Calculated properties

1. single Mn atom inserted into an organosilicate glass network (SiCOH) with a 2:3 ratio of methyl groups to Si atoms, q = +2, E_F = E_g/2 above the VBM, average of the lowest-energy sites of all cells: HSE06 on r2SCAN geometries (remark: not checked against measurements; the glass is a bond-switching model) solution energy relative to a free Mn atom -0.76 eV
2. a-In–Ga–Zn–O with cation ratio In:Ga:Zn = 4:1:1, O atom (bonded to 2 In, 1 Ga and 1 Zn; 3.16 Å from the defect) at interstitial H (charge -1; as a hydroxyl; nearest metals In at 2.4 Å, Ga at 2.5 Å, In at 2.5 Å, In at 2.6 Å and Zn at 2.7 Å): r²SCAN (remark: such values missed their lab check; a learned potential made the glass; it may ionize in a larger cell; metals trap two of the electrons, and in HSE06 such forms are almost never as stable as charge +1; includes a lasting rearrangement of the glass) ¹⁷O quadrupole coupling C_Q (eQV_zz/h) 1.63 MHz, η (EFG) 0.10